Tl2GeTeO6 [R3] was studied in DFT (r2SCAN), where its electronic band gap at the r2SCAN level without SOC equals 2.71 eV.
the rubidium potassium sodium bromide RbKNaBr3 [P21/m, No. 11] was studied in DFT (r2SCAN), where its electronic band gap at the r2SCAN level without SOC equals 4.58 eV.
Within DFT (r2SCAN), Tl6O2Se [P31m, No. 157] is found to have an electronic band gap at the r2SCAN level without SOC of 0.81 eV.
Within DFT (r2SCAN), C15H13BrCl2N2O3 [P-1, No. 2] is found to have an electronic band gap at the r2SCAN level without SOC of 2.99 eV.
RbSnClF2 [Cm] was studied in DFT (r2SCAN), where its electronic band gap at the r2SCAN level without SOC equals 3.94 eV.
Within DFT (r2SCAN), the cesium rubidium gold arsenide CsRbAuAs [Ama2, No. 40] is found to have an electronic band gap at the r2SCAN level without SOC of 1.29 eV.
CH6ClN2NaO2 [Pmn21, No. 31] was studied in DFT (r2SCAN), where its electronic band gap at the r2SCAN level without SOC equals 5.62 eV.
Within DFT (r2SCAN), Sr3Si4P6 [P21/m, No. 11] is found to have an electronic band gap at the r2SCAN level without SOC of 0.80 eV.
wurtzite gallium(III) nitride was studied in DFT (r2SCAN), where its electronic band gap at the r2SCAN level without SOC equals 2.35 eV. Experiment gives it a band gap of 3.44 eV (wurtzite, 300 K).
CsIrS2O8 [C2/m, No. 12] was studied in DFT (r2SCAN), where its electronic band gap at the r2SCAN level without SOC equals 2.20 eV.
C11H14N4O5 [P-1, No. 2] was studied in DFT (r2SCAN), where its electronic band gap at the r2SCAN level without SOC equals 3.47 eV.
Within DFT (r2SCAN), the strontium scandium indium selenide Sr2ScInSe5 [Cmc21, No. 36] is found to have an electronic band gap at the r2SCAN level without SOC of 1.79 eV.
Rb6HCl5 [C2/m, No. 12] was studied in DFT (r2SCAN), where its electronic band gap at the r2SCAN level without SOC equals 4.16 eV.
Within DFT (r2SCAN), WYSrKO6 [F-43m, No. 216] is found to have an electronic band gap at the r2SCAN level without SOC of 2.99 eV.
C11H12ClN3O [P-1, No. 2] was studied in DFT (r2SCAN), where its electronic band gap at the r2SCAN level without SOC equals 2.58 eV.
Within DFT (r2SCAN), BeCdGe2As4 [I-4] is found to have an electronic band gap at the r2SCAN level without SOC of 0.64 eV.
Within DFT (r2SCAN), CsYC2O6 [C2/c, No. 15] is found to have an electronic band gap at the r2SCAN level without SOC of 4.86 eV.
C13H13FN2OS [P-1, No. 2] was studied in DFT (r2SCAN), where its electronic band gap at the r2SCAN level without SOC equals 2.78 eV.
Within DFT (r2SCAN), Ag2MoO2F4 [C2/m] is found to have an electronic band gap at the r2SCAN level without SOC of 1.06 eV.
Within DFT (r2SCAN), the strontium lanthanum niobium oxide Sr2LaNbO6 [P21/c, No. 14] is found to have an electronic band gap at the r2SCAN level without SOC of 3.73 eV.
Within DFT (r2SCAN), the sodium mercury palladium fluoride Na2HgPdF8 [P2/m, No. 10] is found to have an electronic band gap at the r2SCAN level without SOC of 2.21 eV.
Within DFT (r2SCAN), the rubidium sodium bromide Rb2Na3Br5 [C2/m, No. 12] is found to have an electronic band gap at the r2SCAN level without SOC of 4.72 eV.
Within DFT (r2SCAN), C16H26Cl2N2O16 [P-1, No. 2] is found to have an electronic band gap at the r2SCAN level without SOC of 3.05 eV.
Sc3O3(PO4) [R3m] was studied in DFT (r2SCAN), where its electronic band gap at the r2SCAN level without SOC equals 5.29 eV.
CaCeGeO5 [C2/c] was studied in DFT (r2SCAN), where its electronic band gap at the r2SCAN level without SOC equals 2.54 eV.
Within DFT (r2SCAN), BaSb2Se4 [Cmcm, No. 63] is found to have an electronic band gap at the r2SCAN level without SOC of 0.25 eV.
BaSnS2 [Pnma] was studied in DFT (r2SCAN), where its electronic band gap at the r2SCAN level without SOC equals 1.57 eV. When BaSnS2 (monoclinic, P21/c) is measured, the band gap is 2.4 eV.
the sodium palladium indium oxide Na3PdIn3O8 [R-3m, No. 166] was studied in DFT (r2SCAN), where its electronic band gap at the r2SCAN level without SOC equals 2.08 eV.
Ba2PaIrO6 [Fm-3m] was studied in DFT (r2SCAN), where its electronic band gap at the r2SCAN level without SOC equals 1.70 eV.
CsH2F3 [P212121, No. 19] was studied in DFT (r2SCAN), where its electronic band gap at the r2SCAN level without SOC equals 7.96 eV.
Within DFT (r2SCAN), the thallium bismuth protactinium oxide TlBiPa2O8 [I-4, No. 82] is found to have an electronic band gap at the r2SCAN level without SOC of 1.73 eV.
Within DFT (r2SCAN), Na6SbP [P-6m2, No. 187] is found to have an electronic band gap at the r2SCAN level without SOC of 0.82 eV.